Calculated properties

Crystal & Space group & System & Method & Remark & Result \\
\hline
amorphous Ga-Zn-O with Ga:Zn = 2:1 & - & Ga atom (neighbours O at 1.86, 1.86, 1.95 and 1.98 Å; nearest metal Ga at 2.81 Å; 1.9 Å from the defect) at an O vacancy (charge +1; the missing O was bonded to 3 Ga; nearest metals Ga at 1.8 Å, Ga at 1.9 Å, Ga at 2.7 Å, Ga at 3.4 Å and Zn at 3.4 Å) & HSE06 on r2SCAN geometries & a learned potential made the glass; this form is never the stable one in HSE06 & s-channel spin population in the atom's projector augmented-wave sphere 0.057 electrons; p-electron spin moment of the atom within its PAW sphere 0.050 electrons; local d spin magnetization in the PAW sphere 0.013 electrons \\
V_O with 2 added Cl near the a-SiO$_2$/a-InGaZnO$_4$ interface & - & at a depth of 0.8 Å in amorphous InGaZnO$_4$ from interface 1 & HISS & one site in one model; a metastable level in HSE06; includes a wider rearrangement of the stack; its depth differs with its charge; the same calculation in HSE06 missed its lab check & E$_t$ − E$_v$ (+2/+1), a-InGaZnO$_4$ 1.63 eV \\
hexagonal Si$_3$N$_4$ & P6$_3$/m & β-Si$_3$N$_4$ prototype, stretched along [10$\bar{1}$0] with all other strains free to relax & DFT-PBEsol & - & true tensile stress at 15% strain 47.4 GPa; true tensile stress at 17.5% strain 53.4 GPa; true tensile stress at 20% strain 57.9 GPa; true tensile stress at 21% strain 59.0 GPa; true tensile stress at 21.4% strain 59.3 GPa; true tensile stress at 21.9% strain 59.5 GPa \\
gas-phase reaction Hdmpd → dmpd + H & - & Hdmpd: 2,4-dimethyl-1,3-pentadiene, dmpd: 2,4-dimethylpentadienyl & a collision-limit estimate on r2SCAN-D4//PBE0-D3(BJ) with Lindemann falloff & not checked against measurements & decadic logarithm of the maximum rate coefficient in s⁻¹ at 300 °C in 100 Pa of N$_2$ -13.4 \\